Calculated properties

RhGeS in P21/c, No. 14 / DFT-PBEsol / formation energy -0.60 eV per atom
Zr5Se3S in Cm / DFT (LDA) (remark: doubtful: it includes the strain energy of another functional's geometry) / formation energy -1.33 eV per atom
Bi2Sb2S3 in R-3m / rev-vdW-DF2 / formation energy -0.33 eV per atom
Tl2LiMnH6 in P-3m1, No. 164 / r2SCAN+rVV10 / formation energy 0.05 eV per atom
In7N3Sb2As2 in P1 / DFT (r2SCAN) / formation energy -0.07 eV per atom
Rb4ZnCdGeSn in Cm / DFT-PBEsol / formation energy -0.13 eV per atom
Li2BaSiSTeSe2 in Cm, No. 8 / AM05 / formation energy -1.22 eV per atom
SbAlO3 in R3m / DFT-PBEsol / formation energy -2.19 eV per atom
Mo4Ru5Ag in C2/m, No. 12 / hybrid DFT (HSE06) (remark: doubtful: it includes the strain energy of another functional's geometry) / formation energy 0.17 eV per atom
Al7As4Sb3 in R3 / hybrid DFT (HSE06) / formation energy -0.47 eV per atom
Zn3SnSe2Te2 in P4/mmm, No. 123 / mBEEF (remark: doubtful: it includes the strain energy of another functional's geometry) / formation energy -0.17 eV per atom
Sr2MgTe3 in P-3m1 / DFT (r2SCAN) / formation energy -1.65 eV per atom